transition-state theory on r2SCAN+rVV10 (no better than guessing on published processes) predicts that the initial uptake of tricarbonyl(trimethylenemethane)ruthenium after the inhibitor aniline (100 Pa; a full layer wherever it stays) on clean Ru(0001) compared with amorphous SiO2 with an OH density of 4.1 nm⁻² (precursor at 10 Pa) (remark: this method missed its lab check on sticking probabilities; first steps on ideal surfaces, not a film's selectivity; one patch of a glass that a learned potential made; the reference surface relaxed to a lower form; the slab has a lower form; this approach missed its lab check on selectivity; uptake on Ru(0001) may be too high) has a log10 of the uptake rate ratio of Ru(0001) to SiO2 at 150 °C of 7.6.

LAK on r2SCAN geometries gives an O atom (bonded to 1 In, 1 Ga and 2 Zn at 1.81 to 2.16 Å) in amorphous indium gallium zinc oxide with an atomic ratio of In:Ga:Zn = 1:1:2 (defect-free, quenched sample 3) (remark: such values missed their lab check; a learned potential made the glass) a ¹⁷O quadrupole coupling C_Q (eQV_zz/h) of -1.58 MHz.